Relaxed structures from a DFT study of the etch step (*N)2(*NH)Ti(NH2) + HF(g) + H2O(g) → (*N)2(*NH)TiF + H2O(g) + NH3(g) (HF replacing NH2, with H2O as the proton's relay; Ti in place of the reacting Si atom) on β-Si3N4(0001) with 6.0 NH2 and 6.0 NH per nm²

They can include metastable forms, forms that only their symmetry keeps from distorting, and reference structures, such as a clean host or a free molecule. Many lattices were held, and may come from another functional. Learned potentials proposed many of the starting structures, and made any amorphous part.

A slab (1 F, 48 H, 69 N, 1 O, 44 Si and 1 Ti atoms), relaxed in r2SCAN+rVV10 with the first 60 atoms held:
164
Lattice="13.1581 0 0 -6.5791 11.3953 0 0 0 25" pbc="T T F"
H 10.907 0.976 6
H 6.859 1.361 6
H 1.971 1.461 6
H 4.328 4.775 6
H 0.28 5.159 6
H 8.55 5.26 6
H -2.251 8.573 6
H 6.859 8.958 6
H 1.971 9.058 6
H 4.546 1.866 6.36
H -0.657 2.727 6.36
H 9.269 3.005 6.359
H -2.033 5.664 6.36
H 5.922 6.525 6.36
H 2.689 6.803 6.359
H 4.546 9.463 6.36
H -0.657 10.323 6.36
H -3.89 10.602 6.359
N 8.772 0 7.197
Si 10.487 0.212 7.197
Si 7.731 1.379 7.197
Si 1.52 2.207 7.197
N -0.203 2.392 7.197
N 4.609 2.426 7.197
N 8.752 2.779 7.197
N 2.193 3.798 7.197
Si 3.908 4.011 7.197
Si 1.152 5.177 7.197
Si 8.099 6.006 7.197
N -1.97 6.225 7.197
N 6.376 6.191 7.197
N 2.173 6.577 7.197
N -4.386 7.597 7.197
Si -2.672 7.809 7.197
Si 7.731 8.975 7.197
Si 1.52 9.804 7.197
N -0.203 9.989 7.197
N 4.609 10.023 7.197
N -4.406 10.375 7.197
N 4.386 0 8.649
N 10.985 1.02 8.649
N 1.97 1.372 8.649
N 6.783 1.406 8.649
Si 5.059 1.591 8.649
Si -1.152 2.42 8.649
Si 9.251 3.586 8.649
N -2.193 3.799 8.649
N 4.406 4.818 8.649
N 0.203 5.205 8.649
N 8.549 5.171 8.649
Si -1.52 5.389 8.649
Si 5.427 6.218 8.649
Si 2.672 7.384 8.649
N 4.386 7.597 8.649
N -2.173 8.617 8.649
N 1.97 8.969 8.649
N 6.782 9.003 8.649
Si 5.059 9.188 8.649
Si -1.152 10.017 8.649
Si -3.908 11.183 8.649
N 8.769 0.015 10.133
Si 10.493 0.207 10.105
Si 7.728 1.405 10.116
Si 1.509 2.226 10.076
N -0.214 2.4 10.097
N 4.607 2.41 10.1
N 8.758 2.804 10.104
N 2.199 3.811 10.136
Si 3.92 4.002 10.108
Si 1.161 5.198 10.108
Si 8.086 5.999 10.103
N -1.956 6.21 10.096
N 6.359 6.188 10.096
N 2.183 6.6 10.103
N 8.768 7.585 10.124
Si -2.669 7.795 10.105
Si 7.733 8.966 10.098
Si 1.515 9.814 10.099
N -0.208 9.979 10.089
N 4.615 10.013 10.095
N -4.38 10.339 10.068
N 1.998 1.322 11.432
Si 5.048 1.556 11.55
Si -1.149 9.977 11.545
Si -3.878 11.156 11.491
N 11.003 1.004 11.561
N 6.774 1.45 11.576
Si -1.143 2.401 11.572
Si 9.253 3.614 11.569
N 4.431 4.787 11.578
N 0.225 5.217 11.568
N 8.545 5.193 11.563
Si -1.499 5.384 11.56
Si 5.423 6.213 11.563
Si 2.669 7.423 11.562
N -2.176 8.593 11.56
N 1.959 8.995 11.559
N 6.807 9.055 11.565
Si 5.08 9.2 11.563
N -2.177 11.357 11.591
N -2.177 3.793 11.662
N 4.393 7.605 11.652
N 4.324 2.334 12.923
N -2.009 6.246 12.938
N 6.443 6.257 12.932
N -0.158 10.024 12.93
N 4.56 10.063 12.946
Si 10.462 0.239 13.022
N -0.099 2.368 12.957
N 8.742 2.758 12.953
Si 3.919 4.019 13.048
Si 1.139 5.198 13.042
Si 8.142 6.06 13.016
N 2.167 6.564 12.953
Si 7.739 9.022 13.032
Si 1.531 9.829 13.024
N -4.419 10.439 12.961
N 8.76 0.02 13.15
Si 7.717 1.395 13.051
Ti 1.754 2.043 13.136
Si -2.654 7.82 13.054
N 2.214 3.87 13.244
N -4.372 7.663 13.153
H 9.498 2.708 13.637
H -0.391 3.094 13.626
H -2.423 5.617 13.627
H 6.103 6.937 13.612
H 4.135 9.43 13.626
H 2.911 6.535 13.65
H -0.661 10.402 13.729
H -3.671 10.484 13.656
H 4.618 1.867 13.781
N 10.881 1.148 14.423
N 0.135 5.092 14.442
H 5.476 5.091 14.438
N 8.712 5.256 14.426
N 6.755 8.949 14.441
N 2.087 9.02 14.444
N 6.848 1.525 14.522
N 4.508 4.792 14.458
N -2.1 8.464 14.541
H 11.838 1.395 14.617
H 8.433 4.305 14.618
H -0.575 5.798 14.581
H 1.772 8.074 14.608
H -1.089 8.447 14.621
H 6.031 9.639 14.584
H 6.444 2.431 14.729
H 6.192 0.807 14.82
H -2.4 9.376 14.882
F 4.341 0.015 15.031
H 2.866 0.613 15.095
N 1.954 1.143 15.073
H 1.208 0.468 15.225
H 10.336 0.976 15.257
H 4.298 4.275 15.307
H 0.646 4.91 15.297
H 8.799 5.818 15.261
H 7.215 8.672 15.297
H 2.035 9.58 15.285
H 1.992 1.786 15.861
H 4.423 1.313 16.024
O 4.291 2.198 16.455
H 4.904 2.212 17.194

A slab (45 H, 69 N, 44 Si and 1 Ti atoms), relaxed in r2SCAN+rVV10 with the first 60 atoms held:
159
Lattice="13.1581 0 0 -6.5791 11.3953 0 0 0 25" pbc="T T F"
H 10.907 0.976 6
H 6.859 1.361 6
H 1.971 1.461 6
H 4.328 4.775 6
H 0.28 5.159 6
H 8.55 5.26 6
H -2.251 8.573 6
H 6.859 8.958 6
H 1.971 9.058 6
H 4.546 1.866 6.36
H -0.657 2.727 6.36
H 9.269 3.005 6.359
H -2.033 5.664 6.36
H 5.922 6.525 6.36
H 2.689 6.803 6.359
H 4.546 9.463 6.36
H -0.657 10.323 6.36
H -3.89 10.602 6.359
N 8.772 0 7.197
Si 10.487 0.212 7.197
Si 7.731 1.379 7.197
Si 1.52 2.207 7.197
N -0.203 2.392 7.197
N 4.609 2.426 7.197
N 8.752 2.779 7.197
N 2.193 3.798 7.197
Si 3.908 4.011 7.197
Si 1.152 5.177 7.197
Si 8.099 6.006 7.197
N -1.97 6.225 7.197
N 6.376 6.191 7.197
N 2.173 6.577 7.197
N -4.386 7.597 7.197
Si -2.672 7.809 7.197
Si 7.731 8.975 7.197
Si 1.52 9.804 7.197
N -0.203 9.989 7.197
N 4.609 10.023 7.197
N -4.406 10.375 7.197
N 4.386 0 8.649
N 10.985 1.02 8.649
N 1.97 1.372 8.649
N 6.783 1.406 8.649
Si 5.059 1.591 8.649
Si -1.152 2.42 8.649
Si 9.251 3.586 8.649
N -2.193 3.799 8.649
N 4.406 4.818 8.649
N 0.203 5.205 8.649
N 8.549 5.171 8.649
Si -1.52 5.389 8.649
Si 5.427 6.218 8.649
Si 2.672 7.384 8.649
N 4.386 7.597 8.649
N -2.173 8.617 8.649
N 1.97 8.969 8.649
N 6.782 9.003 8.649
Si 5.059 9.188 8.649
Si -1.152 10.017 8.649
Si -3.908 11.183 8.649
N 8.771 0.01 10.134
Si 10.494 0.206 10.105
Si 7.734 1.4 10.106
Si 1.509 2.21 10.099
N -0.218 2.397 10.1
N 4.617 2.414 10.097
N 8.758 2.8 10.1
N 2.195 3.803 10.139
Si 3.913 4 10.106
Si 1.158 5.19 10.109
Si 8.083 6 10.103
N -1.958 6.212 10.095
N 6.359 6.188 10.095
N 2.18 6.594 10.097
N 8.771 7.585 10.132
Si -2.667 7.795 10.099
Si 7.738 8.971 10.097
Si 1.512 9.812 10.098
N -0.213 9.986 10.09
N 4.616 10.013 10.093
N -4.373 10.343 10.074
N 1.986 1.321 11.471
Si -3.892 11.167 11.514
N 10.99 1.008 11.561
N 6.786 1.434 11.564
Si 5.06 1.576 11.552
Si -1.151 2.411 11.573
Si 9.251 3.61 11.561
N 4.417 4.797 11.567
N 0.219 5.222 11.568
N 8.533 5.182 11.562
Si -1.502 5.39 11.56
Si 5.416 6.211 11.557
Si 2.667 7.412 11.554
N 4.388 7.602 11.644
N -2.171 8.604 11.552
N 1.959 8.986 11.553
N 6.8 9.033 11.556
Si 5.077 9.191 11.554
Si -1.149 9.994 11.551
N -2.179 11.377 11.637
N -2.189 3.804 11.651
N 4.465 2.424 12.922
N 8.753 2.736 12.945
N 6.429 6.243 12.931
N -2.024 6.264 12.934
N 2.159 6.561 12.944
N -0.151 10.012 12.937
N 4.561 10.055 12.935
Si 10.477 0.232 13.024
Si 7.725 1.374 13.019
N -0.166 2.392 12.975
Si 3.901 4.045 13.042
Si 1.132 5.191 13.045
Si 8.123 6.038 13.015
Si -2.68 7.838 13.019
Si 7.722 9.002 13.025
Si 1.543 9.812 13.019
N -4.429 10.397 12.954
N 8.768 0.01 13.185
Ti 1.681 2.052 13.209
N -4.387 7.635 13.179
N 2.208 3.874 13.268
H 9.517 2.678 13.621
H -2.427 5.631 13.625
H 2.917 6.519 13.626
H 6.085 6.922 13.611
H 4.159 9.42 13.626
H -3.666 10.344 13.632
H -0.509 10.681 13.619
H 4.318 1.821 13.729
H -0.513 3.055 13.674
N 10.909 1.12 14.442
N 6.714 1.328 14.427
N 4.429 4.898 14.44
N 0.118 5.133 14.44
N 8.682 5.21 14.425
N -2.24 8.743 14.425
N 6.725 8.923 14.433
N 2.103 8.991 14.433
H 5.409 5.122 14.545
H 11.89 1.305 14.605
H 6.145 2.143 14.617
H 8.392 4.25 14.551
H -0.546 5.881 14.582
H 1.783 8.044 14.583
H -1.259 8.937 14.572
H 6.074 9.681 14.585
N 2.138 1.324 14.958
H 2.01 0.353 15.214
H 10.449 0.803 15.286
H 7.202 1.043 15.267
H 3.993 4.628 15.311
H 0.591 4.876 15.296
H 8.62 5.737 15.286
H -2.689 8.437 15.279
H 7.221 8.688 15.283
H 2.061 9.539 15.283
H 2.296 1.876 15.793

A slab (1 F, 48 H, 69 N, 1 O, 44 Si and 1 Ti atoms), relaxed in r2SCAN+rVV10 with the first 60 atoms held:
164
Lattice="13.1581 0 0 -6.5791 11.3953 0 0 0 25" pbc="T T F"
H 10.907 0.976 6
H 6.859 1.361 6
H 1.971 1.461 6
H 4.328 4.775 6
H 0.28 5.159 6
H 8.55 5.26 6
H -2.251 8.573 6
H 6.859 8.958 6
H 1.971 9.058 6
H 4.546 1.866 6.36
H -0.657 2.727 6.36
H 9.269 3.005 6.359
H -2.033 5.664 6.36
H 5.922 6.525 6.36
H 2.689 6.803 6.359
H 4.546 9.463 6.36
H -0.657 10.323 6.36
H -3.89 10.602 6.359
N 8.772 0 7.197
Si 10.487 0.212 7.197
Si 7.731 1.379 7.197
Si 1.52 2.207 7.197
N -0.203 2.392 7.197
N 4.609 2.426 7.197
N 8.752 2.779 7.197
N 2.193 3.798 7.197
Si 3.908 4.011 7.197
Si 1.152 5.177 7.197
Si 8.099 6.006 7.197
N -1.97 6.225 7.197
N 6.376 6.191 7.197
N 2.173 6.577 7.197
N -4.386 7.597 7.197
Si -2.672 7.809 7.197
Si 7.731 8.975 7.197
Si 1.52 9.804 7.197
N -0.203 9.989 7.197
N 4.609 10.023 7.197
N -4.406 10.375 7.197
N 4.386 0 8.649
N 10.985 1.02 8.649
N 1.97 1.372 8.649
N 6.783 1.406 8.649
Si 5.059 1.591 8.649
Si -1.152 2.42 8.649
Si 9.251 3.586 8.649
N -2.193 3.799 8.649
N 4.406 4.818 8.649
N 0.203 5.205 8.649
N 8.549 5.171 8.649
Si -1.52 5.389 8.649
Si 5.427 6.218 8.649
Si 2.672 7.384 8.649
N 4.386 7.597 8.649
N -2.173 8.617 8.649
N 1.97 8.969 8.649
N 6.782 9.003 8.649
Si 5.059 9.188 8.649
Si -1.152 10.017 8.649
Si -3.908 11.183 8.649
N 8.768 0.015 10.132
Si 10.492 0.206 10.105
Si 7.728 1.405 10.117
Si 1.509 2.225 10.076
N -0.214 2.396 10.097
N 4.608 2.41 10.1
N 8.757 2.803 10.102
N 2.2 3.81 10.137
Si 3.921 4.002 10.106
Si 1.162 5.198 10.106
Si 8.084 5.999 10.104
N -1.957 6.21 10.092
N 6.357 6.19 10.097
N 2.182 6.6 10.102
N 8.768 7.586 10.127
Si -2.668 7.794 10.105
Si 7.733 8.967 10.101
Si 1.513 9.815 10.1
N -0.21 9.981 10.09
N 4.614 10.012 10.094
N -4.378 10.341 10.072
N 1.997 1.322 11.435
Si -1.501 5.38 11.55
Si -1.151 9.98 11.548
Si -3.877 11.157 11.5
N 11.001 1 11.561
N 6.777 1.452 11.58
Si 5.052 1.562 11.552
Si -1.145 2.397 11.57
Si 9.255 3.614 11.564
N 4.428 4.788 11.576
N 0.224 5.215 11.565
N 8.542 5.19 11.562
Si 5.42 6.216 11.564
Si 2.665 7.426 11.56
N 4.389 7.607 11.65
N -2.171 8.592 11.56
N 1.949 8.996 11.561
N 6.806 9.056 11.569
Si 5.079 9.2 11.564
N -2.176 11.362 11.599
N -2.175 3.789 11.65
N 4.337 2.348 12.926
N 8.759 2.756 12.948
N -2.021 6.241 12.916
N 6.438 6.258 12.934
N 2.162 6.568 12.949
N -0.167 10.025 12.941
N 4.551 10.061 12.944
Si 10.457 0.238 13.023
N -0.105 2.368 12.959
Si 3.91 4.024 13.043
Si 1.131 5.205 13.041
Si 8.138 6.057 13.017
Si -2.66 7.816 13.046
Si 7.738 9.026 13.04
Si 1.526 9.832 13.027
N -4.416 10.447 12.975
Si 7.72 1.406 13.058
Ti 1.744 2.046 13.137
N 8.753 0.023 13.155
N -4.377 7.659 13.16
N 2.208 3.877 13.256
H 9.517 2.705 13.629
H -0.412 3.082 13.633
H -2.409 5.618 13.624
H 2.906 6.545 13.644
H 6.108 6.948 13.612
H 4.135 9.427 13.629
H -3.643 10.42 13.647
H -0.646 10.504 13.702
H 4.609 1.86 13.782
N 10.882 1.144 14.425
N 4.485 4.829 14.441
N 0.12 5.118 14.437
N 8.7 5.241 14.424
N 2.085 9.019 14.445
N 6.863 1.585 14.528
H 5.45 5.128 14.484
N -2.172 8.524 14.507
N 6.75 8.956 14.451
H 6.044 9.675 14.547
H 11.849 1.339 14.632
H 8.432 4.281 14.587
H -0.569 5.849 14.563
H 1.74 8.084 14.614
H 6.522 2.525 14.695
H -1.236 8.859 14.661
H 6.164 0.928 14.873
F 4.439 0.238 15.137
N 2.052 1.27 15.099
H 3.061 0.938 15.166
H -2.827 8.869 15.197
H 1.503 0.436 15.303
H 10.333 0.963 15.254
H 4.117 4.539 15.335
H 0.625 4.945 15.297
H 8.723 5.787 15.274
H 7.288 8.856 15.305
H 2.039 9.586 15.283
H 1.888 1.932 15.852
H -2.981 10.697 16.094
O -3.683 10.14 16.538
H -3.352 9.97 17.424

A slab (45 H, 69 N, 44 Si and 1 Ti atoms), relaxed in r2SCAN+rVV10 with the first 60 atoms held:
159
Lattice="13.1581 0 0 -6.5791 11.3953 0 0 0 25" pbc="T T F"
H 10.907 0.976 6
H 6.859 1.361 6
H 1.971 1.461 6
H 4.328 4.775 6
H 0.28 5.159 6
H 8.55 5.26 6
H -2.251 8.573 6
H 6.859 8.958 6
H 1.971 9.058 6
H 4.546 1.866 6.36
H -0.657 2.727 6.36
H 9.269 3.005 6.359
H -2.033 5.664 6.36
H 5.922 6.525 6.36
H 2.689 6.803 6.359
H 4.546 9.463 6.36
H -0.657 10.323 6.36
H -3.89 10.602 6.359
N 8.772 0 7.197
Si 10.487 0.212 7.197
Si 7.731 1.379 7.197
Si 1.52 2.207 7.197
N -0.203 2.392 7.197
N 4.609 2.426 7.197
N 8.752 2.779 7.197
N 2.193 3.798 7.197
Si 3.908 4.011 7.197
Si 1.152 5.177 7.197
Si 8.099 6.006 7.197
N -1.97 6.225 7.197
N 6.376 6.191 7.197
N 2.173 6.577 7.197
N -4.386 7.597 7.197
Si -2.672 7.809 7.197
Si 7.731 8.975 7.197
Si 1.52 9.804 7.197
N -0.203 9.989 7.197
N 4.609 10.023 7.197
N -4.406 10.375 7.197
N 4.386 0 8.649
N 10.985 1.02 8.649
N 1.97 1.372 8.649
N 6.783 1.406 8.649
Si 5.059 1.591 8.649
Si -1.152 2.42 8.649
Si 9.251 3.586 8.649
N -2.193 3.799 8.649
N 4.406 4.818 8.649
N 0.203 5.205 8.649
N 8.549 5.171 8.649
Si -1.52 5.389 8.649
Si 5.427 6.218 8.649
Si 2.672 7.384 8.649
N 4.386 7.597 8.649
N -2.173 8.617 8.649
N 1.97 8.969 8.649
N 6.782 9.003 8.649
Si 5.059 9.188 8.649
Si -1.152 10.017 8.649
Si -3.908 11.183 8.649
N 8.771 0.009 10.133
Si 10.494 0.206 10.105
Si 7.734 1.399 10.105
Si 1.509 2.211 10.099
N -0.219 2.397 10.1
N 4.617 2.414 10.097
N 8.757 2.8 10.099
N 2.195 3.803 10.139
Si 3.913 4 10.106
Si 1.158 5.19 10.108
Si 8.083 6 10.103
N -1.957 6.213 10.095
N 6.359 6.188 10.095
N 2.18 6.594 10.097
N 8.771 7.585 10.131
Si -2.667 7.796 10.1
Si 7.738 8.971 10.097
Si 1.512 9.811 10.099
N -0.213 9.986 10.09
N 4.615 10.013 10.093
N -4.372 10.343 10.074
N 1.984 1.322 11.472
Si -3.892 11.168 11.515
N 10.989 1.008 11.56
N 6.786 1.433 11.564
Si 5.061 1.576 11.553
Si -1.153 2.412 11.571
Si 9.251 3.61 11.56
N -2.189 3.804 11.649
N 4.417 4.797 11.567
N 0.219 5.221 11.567
N 8.533 5.183 11.562
Si -1.501 5.39 11.559
Si 5.416 6.211 11.557
Si 2.667 7.411 11.555
N 4.388 7.601 11.644
N -2.171 8.604 11.553
N 1.958 8.986 11.553
N 6.8 9.034 11.556
Si 5.077 9.191 11.554
Si -1.149 9.995 11.551
N -2.179 11.377 11.638
N 4.47 2.424 12.924
N 8.755 2.736 12.944
N 6.429 6.244 12.932
N -2.024 6.263 12.934
N 2.16 6.56 12.944
N -0.152 10.011 12.938
N 4.562 10.055 12.935
Si 10.477 0.232 13.023
Si 7.726 1.374 13.018
N -0.171 2.393 12.975
Si 3.901 4.044 13.042
Si 1.133 5.189 13.044
Si 8.123 6.039 13.015
Si -2.68 7.837 13.018
Si 7.722 9.003 13.025
Si 1.544 9.812 13.019
N -4.429 10.4 12.956
N 8.768 0.01 13.184
Ti 1.673 2.049 13.21
N -4.387 7.636 13.178
N 2.208 3.871 13.266
H 9.518 2.68 13.621
H -2.427 5.63 13.626
H 2.918 6.516 13.626
H 6.085 6.924 13.611
H 4.16 9.42 13.626
H -3.665 10.341 13.632
H -0.509 10.677 13.623
H 4.323 1.823 13.731
H -0.525 3.048 13.678
N 10.906 1.117 14.444
N 6.719 1.328 14.429
N 4.426 4.899 14.441
N 0.119 5.132 14.439
N 8.682 5.21 14.424
N -2.242 8.74 14.426
N 6.724 8.923 14.433
N 2.104 8.992 14.433
H 8.391 4.249 14.547
H 5.405 5.126 14.545
H 11.888 1.295 14.614
H 6.149 2.143 14.616
H -0.543 5.881 14.581
H 1.784 8.045 14.584
H -1.26 8.931 14.574
H 6.075 9.684 14.582
N 2.113 1.332 14.965
H 2.02 0.357 15.22
H 10.44 0.799 15.284
H 7.218 1.057 15.267
H 3.992 4.624 15.311
H 0.595 4.879 15.295
H 8.617 5.735 15.286
H -2.685 8.418 15.277
H 7.226 8.697 15.282
H 2.06 9.541 15.282
H 2.248 1.89 15.8

A slab (1 F, 48 H, 69 N, 1 O, 44 Si and 1 Ti atoms), relaxed in r2SCAN+rVV10 with the first 60 atoms held:
164
Lattice="13.1581 0 0 -6.5791 11.3953 0 0 0 25" pbc="T T F"
H 10.907 0.976 6
H 6.859 1.361 6
H 1.971 1.461 6
H 4.328 4.775 6
H 0.28 5.159 6
H 8.55 5.26 6
H -2.251 8.573 6
H 6.859 8.958 6
H 1.971 9.058 6
H 4.546 1.866 6.36
H -0.657 2.727 6.36
H 9.269 3.005 6.359
H -2.033 5.664 6.36
H 5.922 6.525 6.36
H 2.689 6.803 6.359
H 4.546 9.463 6.36
H -0.657 10.323 6.36
H -3.89 10.602 6.359
N 8.772 0 7.197
Si 10.487 0.212 7.197
Si 7.731 1.379 7.197
Si 1.52 2.207 7.197
N -0.203 2.392 7.197
N 4.609 2.426 7.197
N 8.752 2.779 7.197
N 2.193 3.798 7.197
Si 3.908 4.011 7.197
Si 1.152 5.177 7.197
Si 8.099 6.006 7.197
N -1.97 6.225 7.197
N 6.376 6.191 7.197
N 2.173 6.577 7.197
N -4.386 7.597 7.197
Si -2.672 7.809 7.197
Si 7.731 8.975 7.197
Si 1.52 9.804 7.197
N -0.203 9.989 7.197
N 4.609 10.023 7.197
N -4.406 10.375 7.197
N 4.386 0 8.649
N 10.985 1.02 8.649
N 1.97 1.372 8.649
N 6.783 1.406 8.649
Si 5.059 1.591 8.649
Si -1.152 2.42 8.649
Si 9.251 3.586 8.649
N -2.193 3.799 8.649
N 4.406 4.818 8.649
N 0.203 5.205 8.649
N 8.549 5.171 8.649
Si -1.52 5.389 8.649
Si 5.427 6.218 8.649
Si 2.672 7.384 8.649
N 4.386 7.597 8.649
N -2.173 8.617 8.649
N 1.97 8.969 8.649
N 6.782 9.003 8.649
Si 5.059 9.188 8.649
Si -1.152 10.017 8.649
Si -3.908 11.183 8.649
N 8.768 0.014 10.133
Si 10.492 0.206 10.105
Si 7.728 1.404 10.118
Si 1.509 2.224 10.076
N -0.214 2.398 10.097
N 4.609 2.411 10.1
N 8.757 2.803 10.102
N 2.2 3.81 10.137
Si 3.921 4.001 10.107
Si 1.162 5.198 10.106
Si 8.084 6 10.104
N -1.957 6.21 10.092
N 6.357 6.189 10.097
N 2.182 6.6 10.103
N 8.768 7.586 10.127
Si -2.668 7.794 10.105
Si 7.733 8.968 10.101
Si 1.513 9.815 10.1
N -0.21 9.982 10.09
N 4.614 10.012 10.095
N -4.378 10.341 10.071
N 1.995 1.321 11.435
Si -1.5 5.381 11.55
Si -1.151 9.98 11.548
Si -3.877 11.157 11.5
N 11.002 1.001 11.561
N 6.777 1.451 11.58
Si 5.052 1.562 11.552
Si -1.147 2.399 11.568
Si 9.254 3.615 11.563
N -2.176 3.791 11.649
N 4.428 4.787 11.577
N 0.224 5.216 11.565
N 8.54 5.19 11.562
Si 5.42 6.215 11.564
Si 2.666 7.426 11.56
N 4.389 7.607 11.649
N -2.171 8.592 11.56
N 1.95 8.995 11.562
N 6.806 9.057 11.569
Si 5.079 9.2 11.564
N -2.176 11.362 11.599
N 4.336 2.346 12.926
N 8.76 2.756 12.947
N -2.02 6.242 12.917
N 6.438 6.259 12.934
N 2.164 6.567 12.949
N -0.166 10.027 12.94
N 4.551 10.06 12.944
Si 10.458 0.238 13.023
N -0.107 2.377 12.956
Si 3.911 4.022 13.044
Si 1.133 5.204 13.04
Si 8.138 6.057 13.017
Si -2.659 7.816 13.047
Si 7.739 9.025 13.039
Si 1.527 9.833 13.028
N -4.414 10.444 12.974
Si 7.72 1.406 13.058
Ti 1.738 2.047 13.136
N 8.754 0.023 13.156
N -4.376 7.658 13.161
N 2.209 3.875 13.255
H 9.517 2.706 13.628
H -0.415 3.089 13.631
H -2.408 5.618 13.625
H 2.909 6.542 13.644
H 6.108 6.95 13.611
H 4.131 9.427 13.627
H -3.643 10.421 13.647
H -0.645 10.504 13.702
H 4.59 1.847 13.782
N 10.888 1.146 14.423
N 4.49 4.827 14.441
N 0.122 5.118 14.438
N 8.699 5.24 14.424
N 2.085 9.02 14.445
N 6.751 8.957 14.449
N 6.866 1.585 14.529
H 5.456 5.125 14.474
N -2.168 8.523 14.507
H 6.041 9.671 14.544
H 11.857 1.34 14.621
H 8.428 4.281 14.587
H -0.567 5.849 14.563
H 1.744 8.083 14.612
H 6.511 2.521 14.685
H -1.228 8.847 14.659
H 6.167 0.926 14.874
F 4.416 0.271 15.136
N 2.01 1.255 15.095
H 3.023 0.939 15.178
H -2.819 8.88 15.195
H 1.469 0.409 15.267
H 10.348 0.959 15.257
H 4.143 4.513 15.336
H 0.63 4.948 15.297
H 8.728 5.785 15.274
H 7.285 8.854 15.305
H 2.038 9.585 15.284
H 1.814 1.899 15.856
H -2.979 10.711 16.102
O -3.668 10.142 16.551
H -3.316 9.958 17.426

A slab (45 H, 69 N, 44 Si and 1 Ti atoms), relaxed in r2SCAN+rVV10 with the first 60 atoms held:
159
Lattice="13.1581 0 0 -6.5791 11.3953 0 0 0 25" pbc="T T F"
H 10.907 0.976 6
H 6.859 1.361 6
H 1.971 1.461 6
H 4.328 4.775 6
H 0.28 5.159 6
H 8.55 5.26 6
H -2.251 8.573 6
H 6.859 8.958 6
H 1.971 9.058 6
H 4.546 1.866 6.36
H -0.657 2.727 6.36
H 9.269 3.005 6.359
H -2.033 5.664 6.36
H 5.922 6.525 6.36
H 2.689 6.803 6.359
H 4.546 9.463 6.36
H -0.657 10.323 6.36
H -3.89 10.602 6.359
N 8.772 0 7.197
Si 10.487 0.212 7.197
Si 7.731 1.379 7.197
Si 1.52 2.207 7.197
N -0.203 2.392 7.197
N 4.609 2.426 7.197
N 8.752 2.779 7.197
N 2.193 3.798 7.197
Si 3.908 4.011 7.197
Si 1.152 5.177 7.197
Si 8.099 6.006 7.197
N -1.97 6.225 7.197
N 6.376 6.191 7.197
N 2.173 6.577 7.197
N -4.386 7.597 7.197
Si -2.672 7.809 7.197
Si 7.731 8.975 7.197
Si 1.52 9.804 7.197
N -0.203 9.989 7.197
N 4.609 10.023 7.197
N -4.406 10.375 7.197
N 4.386 0 8.649
N 10.985 1.02 8.649
N 1.97 1.372 8.649
N 6.783 1.406 8.649
Si 5.059 1.591 8.649
Si -1.152 2.42 8.649
Si 9.251 3.586 8.649
N -2.193 3.799 8.649
N 4.406 4.818 8.649
N 0.203 5.205 8.649
N 8.549 5.171 8.649
Si -1.52 5.389 8.649
Si 5.427 6.218 8.649
Si 2.672 7.384 8.649
N 4.386 7.597 8.649
N -2.173 8.617 8.649
N 1.97 8.969 8.649
N 6.782 9.003 8.649
Si 5.059 9.188 8.649
Si -1.152 10.017 8.649
Si -3.908 11.183 8.649
N 8.771 0.01 10.134
Si 10.494 0.206 10.105
Si 7.735 1.399 10.105
Si 1.509 2.21 10.099
N -0.218 2.397 10.1
N 4.617 2.414 10.097
N 8.757 2.8 10.1
N 2.195 3.803 10.139
Si 3.913 4.001 10.106
Si 1.158 5.19 10.109
Si 8.083 6 10.103
N -1.957 6.213 10.095
N 6.359 6.188 10.095
N 2.18 6.594 10.097
N 8.771 7.585 10.132
Si -2.667 7.795 10.099
Si 7.738 8.971 10.097
Si 1.512 9.812 10.098
N -0.213 9.986 10.09
N 4.616 10.013 10.093
N -4.372 10.343 10.074
N 1.984 1.321 11.471
Si -3.892 11.167 11.514
N 10.99 1.008 11.56
N 6.786 1.434 11.564
Si 5.061 1.576 11.552
Si -1.152 2.412 11.571
Si 9.251 3.61 11.561
N -2.189 3.804 11.65
N 4.417 4.797 11.568
N 0.219 5.221 11.568
N 8.533 5.183 11.562
Si -1.501 5.39 11.56
Si 5.416 6.211 11.557
Si 2.666 7.411 11.555
N 4.388 7.601 11.644
N -2.171 8.604 11.552
N 1.959 8.986 11.553
N 6.8 9.034 11.556
Si 5.077 9.191 11.554
Si -1.149 9.995 11.551
N -2.179 11.377 11.637
N 4.466 2.423 12.923
N 8.754 2.737 12.945
N 6.429 6.244 12.932
N -2.024 6.263 12.934
N 2.159 6.561 12.945
N -0.152 10.01 12.938
N 4.561 10.054 12.935
Si 10.478 0.232 13.023
Si 7.726 1.374 13.018
N -0.168 2.394 12.974
Si 3.901 4.044 13.043
Si 1.132 5.19 13.044
Si 8.123 6.039 13.015
Si -2.679 7.838 13.019
Si 7.722 9.003 13.025
Si 1.543 9.812 13.019
N -4.428 10.399 12.956
N 8.768 0.01 13.185
Ti 1.677 2.05 13.209
N -4.386 7.636 13.178
N 2.208 3.873 13.268
H 9.517 2.68 13.621
H -2.427 5.631 13.626
H 2.917 6.518 13.626
H 6.085 6.924 13.611
H 4.16 9.42 13.626
H -3.665 10.342 13.633
H -0.511 10.675 13.622
H 4.33 1.823 13.733
H -0.519 3.051 13.676
N 10.908 1.119 14.443
N 6.717 1.328 14.428
N 4.43 4.897 14.441
N 0.118 5.133 14.439
N 8.682 5.21 14.424
N -2.241 8.74 14.427
N 6.724 8.923 14.432
N 2.103 8.992 14.434
H 8.392 4.249 14.547
H 5.409 5.125 14.543
H 11.89 1.299 14.609
H 6.158 2.147 14.628
H -0.545 5.881 14.582
H 1.783 8.045 14.585
H -1.258 8.926 14.577
H 6.075 9.685 14.581
N 2.111 1.332 14.966
H 2.013 0.358 15.222
H 10.447 0.799 15.285
H 7.205 1.029 15.263
H 3.996 4.627 15.312
H 0.592 4.876 15.295
H 8.619 5.734 15.286
H -2.686 8.418 15.277
H 7.224 8.697 15.282
H 2.062 9.541 15.282
H 2.26 1.889 15.799
